First-principles data

PET-MAD-S 1.6 (machine-learned potential) predicts that Pd<sub>8</sub>NbTi<sub>2</sub> in C2/m, #12 has a cell volume per atom of 15 Å^3/atom. r2SCAN+rVV10 gives Y2Fe3Al in P63/mmc a formation energy from the elements of -0.1 eV/atom. DFT (PBEsol) predicts that the Al<sub>7</sub>NiTi<sub>4</sub>(001) surface in Immm, #71 (thickness t = 6.0 Å) has a specific surface energy of 1.9 J m-2. r2SCAN meta-GGA predicts that tin-site aluminum in ordered Sn<sub>0.5</sub>Si<sub>0.5</sub>C in R3m, #160 (on 1 of 7 sublattice sites) has a DOS within ~0.4 eV of E<sub>F</sub> of 0.104 states/eV per atom. DFT (PBEsol) predicts that platinum-site nickel (site 5 of 5) in Cu<sub>3</sub>Pt<sub>12</sub>W in P4/mmm, #123 (8.33% Ni doping) has a unit-cell edge length a of 3.859 Å, a cell parameter along the c axis of 15.21 Å, a ⟨d<sub>NN</sub>⟩ (dopant site, 12-fold coordination) of 2.667 Å and an atomic volume change ΔΩ/Ω<sub>0</sub> of -1.756 %. vdW-DF2 gives CoCu<sub>2</sub>SiO<sub>5</sub> in C2/m, #12 a largest atomic spin magnetic moment of 2.561 μ_B. rev-vdW-DF2 predicts that sulfur-site phosphorus (site 4 of 4) in ordered PtS<sub>0.8</sub>Se<sub>0.6</sub>Te<sub>0.6</sub> in P1, #1 (on 1 of 8 sublattice sites) has a DOS within ~0.4 eV of E<sub>F</sub> of 0.251 states/eV per atom. optB88-vdW gives Rh<sub>5</sub>Si<sub>3</sub> in Pbam, #55 (remark: doubtful: it includes the strain energy of another functional's geometry) a formation energy from the elements of -0.6 eV/atom. r2SCAN+rVV10 gives zirconium-site niobium in BiZrSc in I4/mmm, #139 (on 1 of 10 sublattice sites) an energy of substitution of 0.5 eV. WC gives Mo<sub>5</sub>Nb<sub>2</sub>Ti in I4/mmm, #139 a formation energy from the elements of -0.1 eV/atom. vdW-DF2 predicts that the SnPb<sub>4</sub>Se<sub>4</sub>Te(11-20) surface in R-3m, #166 (thickness t = 8.7 Å) has an electron affinity χ of 4.0 eV. DFT (PBEsol) predicts that the ZnNi<sub>4</sub>(10-11) surface in R-3m, #166 (thickness t = 6.5 Å) has an electron work function of 4.7 eV. HSE06 hybrid DFT predicts that neutral antisite calcium on the indium sublattice in Ga<sub>2</sub>InCa<sub>5</sub> in Fmmm, #69 (supercell of 32 atoms) has a DOS within ~0.4 eV of E<sub>F</sub> of 0.621 states/eV per atom. MACE-MPA-0 (machine-learned potential) predicts that YPt2Al in P63/mmc has a formation energy from the elements of -1.2 eV/atom. HLE17 predicts that the (001) surface of TlAt in Fm-3m (10.5 Å film) has an electron affinity χ of 3.3 eV. r2SCAN meta-GGA gives a (100)-oriented slab of Al<sub>2</sub>Ba<sub>3</sub>GeSi (thickness t ≈ 11 Å (ordered-cell indices), Mg substitution at the outermost Al sites) an electron work function of 2.9 eV. r2SCAN meta-GGA predicts that Pb<sub>8</sub>PdAg in C222, #21 has a mass per unit volume of 10.89 g/cm³, an average nearest-neighbor distance of 2.908 Å, a unit-cell edge length a of 6.825 Å, a unit-cell edge length b of 12.15 Å, a cell parameter along the c axis of 6.881 Å and an average distance from Pd to its 8 nearest neighbors of 2.901 Å. r2SCAN meta-GGA gives ordered Mg<sub>0.4</sub>Cd<sub>0.2</sub>Zn<sub>0.4</sub>Se in Imm2, #44 a calculated VBM–CBM gap of 2.0 eV. optB88-vdW predicts that AuIr<sub>2</sub>LuY<sub>2</sub>Mg<sub>3</sub> in Amm2, #38 has a DOS within ~0.4 eV of E<sub>F</sub> of 0.603 states/eV per atom. DFT-LDA predicts that the neutral tellurium vacancy in Zr<sub>3</sub>Te<sub>2</sub> in I4/mmm, #139 (supercell of 25 atoms) has a DOS within ~0.4 eV of E<sub>F</sub> of 0.867 states/eV per atom. PET-OMat-S (machine-learned potential) gives SmAu2Si2 (samarium gold silicide) in No. 139 a cell volume per atom of 19 Å^3/atom. HSE06 hybrid DFT gives a neutral Cd vacancy (next to 1 Se and 3 Te) in Cd3ZnSeTe3 in Pm (32-atom cell) a calculated widest gap in the density of states around E<sub>F</sub> of 1.472 eV and a calculated energy gap between occupied and unoccupied states of 0.000 eV. r2SCAN meta-GGA gives the RhCsSe<sub>2</sub>(11-20) surface in P-3m1, #164 (thickness t = 7.7 Å) an average nearest-neighbor distance of 2.689 Å, a film thickness measured between the outermost atomic centers of 7.527 Å and a shortest interatomic contact of 2.367 Å. HSE06 hybrid DFT gives the Cu<sub>2</sub>Au(110) surface in I4/mmm, #139 (thickness t = 6.5 Å) (remark: doubtful) an electron work function of 4.8 eV. rVV10 gives neutral antisite tellurium on the germanium sublattice (site 2 of 3) in ordered Sn<sub>0.4</sub>Ge<sub>0.6</sub>Se<sub>0.2</sub>Te<sub>0.8</sub> in Cm, #8 (vs. pure elements, 30 atoms/cell) a ΔE<sub>f</sub> of 1.2 eV. DFT (PBEsol) gives palladium-site lithium in Sn<sub>2</sub>Cu<sub>2</sub>Pd in P-6m2, #187 (on 1 of 6 sublattice sites) a DOS within ~0.4 eV of E<sub>F</sub> of 0.325 states/eV per atom. PET-OMat-S (machine-learned potential) predicts that Pt substituting for Al (next to 6 Al and 8 Ru) in Ru2Al3 in I4/mmm (1 in 15) has an energy of substitution of 1.8 eV. SevenNet-l3i5 (machine-learned potential) predicts that Co<sub>4</sub>RhTi<sub>5</sub> in P4/mmm, #123 has a softest optical mode frequency at q = 0 (negative if unstable) of 30.39 cm-1. HSE06 hybrid DFT predicts that the Ag<sub>3</sub>RbTe<sub>2</sub>(110) surface in C2/m, #12 (thickness t = 13.0 Å) has an electron affinity χ of 2.9 eV. PET-MAD-S 1.6+D3(BJ) (machine-learned potential) gives PdRb<sub>2</sub>Br<sub>3</sub>I in Amm2, #38 a cell volume per atom of 38 Å^3/atom. r2SCAN+D3(BJ)-ATM predicts that AlCu<sub>4</sub>Ag<sub>2</sub> in R3m, #160 has a DOS within ~0.2 eV of E<sub>F</sub> of 0.287 states/eV per atom. DFT (PBEsol) predicts that indium-site aluminum (next to 3 Co and 3 Cu) in In<sub>3</sub>CuCo in P3m1, #156 (on 1 of 18 sublattice sites) has an energy of substitution of -0.6 eV.